DFT results

Task: estimate the r2SCAN-D4//ωB97X-D3(BJ) result for the gas-phase dissociative electron attachment e⁻ + ZrCpBr3 → ZrBr3⁻ + Cp (remark: not checked against measurements; a ground state's spin is unsure).
Answer: thermochemical threshold Eth(0 K) 2.57 eV

Task: estimate the B2GP-PLYP-D3(BJ)//ωB97X-D3(BJ) result for the gas-phase dissociative ionization e⁻ + TiCl3(OtBu) → TiCl2(OtBu)⁺ + Cl + 2 e⁻ (remark: not checked against measurements).
Answer: thermochemical threshold Eth(0 K) 11.84 eV

Task: estimate the PBE0-D3(BJ)//ωB97X-D3(BJ) result for the gas-phase dissociative ionization e⁻ + S2 → S⁺ + S + 2 e⁻ (parent molecule: disulfur) (remark: not checked against measurements).
Answer: thermochemical threshold Eth(0 K) 14.99 eV

Q: What does CCSD(T)//ωB97X-D3(BJ) give for the reaction CH3CF3(g) + e⁻ → CH3CF2⁺(g) + F(g) + 2e⁻ (parent molecule: 1,1,1-trifluoroethane)?
A: The thermochemical threshold Eth(0 K) is 13.21 eV.

Q: What does PBE0-D3(BJ)//ωB97X-D3(BJ) give for the gas-phase DEA channel CuCl(PF3) + e⁻ → CuCl⁻ + PF3 (remark: not checked against measurements)?
A: The thermochemical threshold Eth(0 K) is 0.22 eV.

Task: estimate the r2SCAN-D4//ωB97X-D3(BJ) result for the gas-phase dissociative ionization e⁻ + NbEtF4 → NbEtF3⁺ + F + 2 e⁻ (remark: not checked against measurements).
Answer: thermochemical threshold Eth(0 K) 12.68 eV

Task: estimate the r2SCAN-D4//ωB97X-D3(BJ) result for the reaction MoO(NH2)2(g) + e⁻ → MoO(NH2)(g) + NH2⁻(g) (remark: not checked against measurements; a ground state's spin is unsure).
Answer: thermochemical threshold Eth(0 K) 2.88 eV

Q: What does B2GP-PLYP-D3(BJ)//ωB97X-D3(BJ) give for the gas-phase dissociative electron attachment e⁻ + SbO(OH)2 → SbO(OH)⁻ + OH (remark: not checked against measurements)?
A: The thermochemical threshold Eth(0 K) is 0.43 eV.